Computed values

## K3F2Br (Immm, #71), (100) facet, film 12.8 angstroms in thickness
HSE06 results
mean distance to the closest neighbouring atom: 2.672 Å
z_max − z_min of the slab's atomic positions: 11.14 Å
shortest interatomic distance: 2.493 Å

## MgSO4 (I41/amd, #141), (110) facet, film 9.3 angstroms in thickness
HSE06 results
mean distance to the closest neighbouring atom: 1.583 Å
z_max − z_min of the slab's atomic positions: 8.777 Å
shortest interatomic distance: 1.465 Å

## Pt5Pd4 (Immm), (010) surface, 8.3 Å film
r²SCAN results
mean distance to the closest neighbouring atom: 2.692 Å
z_max − z_min of the slab's atomic positions: 6.986 Å
shortest interatomic distance: 2.685 Å

## eta-AuSn4 (Ccce, #68), (010) facet, film 17.6 angstroms in thickness
r²SCAN results
mean distance to the closest neighbouring atom: 2.862 Å
z_max − z_min of the slab's atomic positions: 14.77 Å
shortest interatomic distance: 2.812 Å

## PdWP2 (P63/mmc, #194), (11-20) facet, film 8.5 angstroms in thickness
r²SCAN results
mean distance to the closest neighbouring atom: 2.391 Å
z_max − z_min of the slab's atomic positions: 7.049 Å
shortest interatomic distance: 2.350 Å

## Sc2RuIr, (110) surface slab, about 9 Å thick, with cobalt in place of the outermost iridium
PBEsol results
mean distance to the closest neighbouring atom: 2.624 Å
vertical height h between the lowest and highest atoms: 6.675 Å
distance from a substituted site to the nearest host atom in the film: 2.528 Å

## Ba6PtNi (P-31c, #163), (10-10) facet, film 13.2 angstroms in thickness
r²SCAN results
mean distance to the closest neighbouring atom: 3.028 Å
z_max − z_min of the slab's atomic positions: 11.26 Å
shortest interatomic distance: 2.917 Å

## Mg3Y2Sc (P4/mmm, #123), (110) facet, film 7.8 angstroms in thickness
r²SCAN results
mean distance to the closest neighbouring atom: 3.159 Å
z_max − z_min of the slab's atomic positions: 5.267 Å
shortest interatomic distance: 3.005 Å

## MAX-phase Nb2GaC, (11-20) facet, film 6.2 angstroms in thickness
r²SCAN results
mean distance to the closest neighbouring atom: 2.226 Å
z_max − z_min of the slab's atomic positions: 4.628 Å
shortest interatomic distance: 2.054 Å

## SrCuGe (P-6m2), (11-20) surface, 10.4 Å film
r²SCAN results
mean distance to the closest neighbouring atom: 2.636 Å
z_max − z_min of the slab's atomic positions: 8.350 Å
shortest interatomic distance: 2.313 Å

## MnFe2Pt8 (C2/m), (001) surface, 11.8 Å film
r²SCAN results
mean distance to the closest neighbouring atom: 2.614 Å
z_max − z_min of the slab's atomic positions: 10.99 Å
shortest interatomic distance: 2.512 Å

## Y2Zn2Al, (100) surface slab, film thickness ~10 Å, plane indexed on the ordered lattice, Sc replacing the outermost Y atoms
PBEsol results
mean distance to the closest neighbouring atom: 2.692 Å
vertical height h between the lowest and highest atoms: 8.721 Å
distance from a substituted site to the nearest host atom in the film: 2.773 Å